CsCuTe (#187) | DFT (PBEsol) | elastic constant C13 11.91 GPa | elastic constant C33 46.00 GPa | elastic constant C44 13.66 GPa | Poisson's ratio (Hill average) 0.259 | longitudinal speed of sound in a polycrystal 3.196 km/s | transverse speed of sound in a polycrystal 1.822 km/s
TiAuAl (#187) | DFT (PBEsol) | elastic constant C13 81.77 GPa | elastic constant C33 197.3 GPa | elastic constant C44 62.57 GPa | Drude plasma energy (mean over directions) 3.792 eV | Drude plasma energy (in the basal plane) 2.836 eV | Drude plasma energy (along c) 5.201 eV
Rb2PoBr6 (I4/m) | DFT (PBEsol) | elastic constant C13 8.66 GPa | elastic constant C33 17.15 GPa | elastic constant C44 3.60 GPa | Poisson's ratio (Hill average) 0.338 | longitudinal speed of sound in a polycrystal 1.910 km/s | transverse speed of sound in a polycrystal 0.944 km/s
BaSrS2O8 (#148) | DFT (PBEsol) | elastic constant C13 36.10 GPa | elastic constant C33 56.33 GPa | elastic constant C44 34.03 GPa | Poisson's ratio (Hill average) 0.301 | longitudinal speed of sound in a polycrystal 4.399 km/s | transverse speed of sound in a polycrystal 2.349 km/s
HfRhPdZn (I-4m2) | DFT (PBEsol) | elastic constant C13 164.8 GPa | elastic constant C33 254.2 GPa | elastic constant C44 89.04 GPa | Drude plasma energy (mean over directions) 4.956 eV | Drude plasma energy (in the basal plane) 2.914 eV | Drude plasma energy (along c) 7.530 eV
Ag2ZnBr4 (I-4) | DFT (PBEsol) | elastic constant C13 12.32 GPa | elastic constant C33 16.93 GPa | elastic constant C44 6.98 GPa | Poisson's ratio (Hill average) 0.336 | longitudinal speed of sound in a polycrystal 2.165 km/s | transverse speed of sound in a polycrystal 1.077 km/s
Ba2SrS3 (P-3m1) | DFT-LDA | elastic constant C13 39.65 GPa | elastic constant C33 81.69 GPa | elastic constant C44 41.48 GPa | Poisson's ratio (Hill average) 0.264 | longitudinal speed of sound in a polycrystal 4.616 km/s | transverse speed of sound in a polycrystal 2.616 km/s
KIrS2 (#160) | PBEsol+SOC | elastic constant C13 40.06 GPa | elastic constant C33 97.01 GPa | elastic constant C44 29.26 GPa | Poisson's ratio (Hill average) 0.276 | longitudinal speed of sound in a polycrystal 4.557 km/s | transverse speed of sound in a polycrystal 2.534 km/s
GeBi2Se4 (#166) | rVV10 | elastic constant C13 25.85 GPa | elastic constant C33 50.47 GPa | elastic constant C44 26.62 GPa | Poisson's ratio (Hill average) 0.248
Al2CO (#166) | DFT (PBEsol) | elastic constant C13 84.74 GPa | elastic constant C33 406.4 GPa | elastic constant C44 108.2 GPa | Poisson's ratio (Hill average) 0.229 | longitudinal speed of sound in a polycrystal 10.35 km/s | transverse speed of sound in a polycrystal 6.135 km/s
Mg2SnSiN4 (#82) | DFT (PBEsol) | elastic constant C13 130.1 GPa | elastic constant C33 184.7 GPa | elastic constant C44 123.2 GPa | Poisson's ratio (Hill average) 0.284 | longitudinal speed of sound in a polycrystal 7.686 km/s | transverse speed of sound in a polycrystal 4.222 km/s
Sc2O2S (#164) | DFT (PBEsol) | elastic constant C13 97.27 GPa | elastic constant C33 246.3 GPa | elastic constant C44 95.56 GPa | Poisson's ratio (Hill average) 0.275 | longitudinal speed of sound in a polycrystal 8.093 km/s | transverse speed of sound in a polycrystal 4.506 km/s
In4AlP3As2 (#160) | DFT (PBEsol) | elastic constant C13 36.96 GPa | elastic constant C33 123.5 GPa | elastic constant C44 27.29 GPa | Poisson's ratio (Hill average) 0.291 | Vickers hardness (empirical estimate) 4.760 GPa | longitudinal speed of sound in a polycrystal 4.739 km/s
CaLa2Ir (R3m) | HSE06 hybrid DFT | elastic constant C13 13.90 GPa | elastic constant C33 29.59 GPa | elastic constant C44 7.16 GPa | Poisson's ratio (Hill average) 0.312 | longitudinal speed of sound in a polycrystal 2.693 km/s | transverse speed of sound in a polycrystal 1.407 km/s
NbIn3 (I4/mmm) | DFT (PBEsol) | elastic constant C13 52.76 GPa | elastic constant C33 193.6 GPa | elastic constant C44 56.36 GPa | Poisson's ratio (Hill average) 0.255 | longitudinal speed of sound in a polycrystal 4.575 km/s | transverse speed of sound in a polycrystal 2.625 km/s
CsRhTe2 (R-3m) | DFT (PBEsol) | elastic constant C13 28.09 GPa | elastic constant C33 58.02 GPa | elastic constant C44 24.21 GPa | Poisson's ratio (Hill average) 0.276 | longitudinal speed of sound in a polycrystal 3.401 km/s | transverse speed of sound in a polycrystal 1.892 km/s
B3Al4P3As4 (#160) | DFT (PBEsol) | elastic constant C13 47.89 GPa | elastic constant C33 232.8 GPa | elastic constant C44 46.74 GPa | Poisson's ratio (Hill average) 0.248 | Vickers hardness (empirical estimate) 8.567 GPa | longitudinal speed of sound in a polycrystal 6.902 km/s
MgFeNi2C (#123) | DFT (PBEsol) | elastic constant C13 92.13 GPa | elastic constant C33 444.9 GPa | elastic constant C44 99.26 GPa | largest spin moment on one atom 0.351 μB | Poisson's ratio (Hill average) 0.278 | longitudinal speed of sound in a polycrystal 7.126 km/s
ScAgGa (#187) | DFT (PBEsol) | elastic constant C13 57.00 GPa | elastic constant C33 119.4 GPa | elastic constant C44 45.73 GPa | Poisson's ratio (Hill average) 0.274 | longitudinal speed of sound in a polycrystal 4.887 km/s | transverse speed of sound in a polycrystal 2.728 km/s
Mg3SSe2 (P3m1) | DFT (PBEsol) | elastic constant C13 37.81 GPa | elastic constant C33 70.37 GPa | elastic constant C44 14.50 GPa | Poisson's ratio (Hill average) 0.362 | longitudinal speed of sound in a polycrystal 4.921 km/s | transverse speed of sound in a polycrystal 2.289 km/s
Al3PAsSb (P3m1) | DFT (PBEsol) | elastic constant C13 36.49 GPa | elastic constant C33 134.9 GPa | elastic constant C44 31.41 GPa | Poisson's ratio (Hill average) 0.272 | Vickers hardness (empirical estimate) 5.496 GPa | longitudinal speed of sound in a polycrystal 5.724 km/s
RbNa2TeH (#123) | DFT (PBEsol) | elastic constant C13 4.40 GPa | elastic constant C33 46.69 GPa | elastic constant C44 7.60 GPa | Poisson's ratio (Hill average) 0.246 | longitudinal speed of sound in a polycrystal 3.348 km/s | transverse speed of sound in a polycrystal 1.942 km/s
HfZrZnIn (#99) | DFT (PBEsol) | elastic constant C13 87.99 GPa | elastic constant C33 154.6 GPa | elastic constant C44 76.42 GPa | Poisson's ratio (Hill average) 0.305 | longitudinal speed of sound in a polycrystal 4.256 km/s | transverse speed of sound in a polycrystal 2.254 km/s
Nb2MoPd (P4/mmm) | DFT (PBEsol) | elastic constant C13 169.6 GPa | elastic constant C33 269.6 GPa | elastic constant C44 65.46 GPa | Poisson's ratio (Hill average) 0.365 | longitudinal speed of sound in a polycrystal 5.491 km/s | transverse speed of sound in a polycrystal 2.535 km/s